DFT results

vdW-DF2 predicts that CaLa2S4 (I-42d) (+2% biaxial strain in the (001) plane) has a calculated band gap of 2.13 eV. When unstrained CaLa2S4 (Th3P4 type, I-43d) is measured, the band gap is 2.7 eV (powder).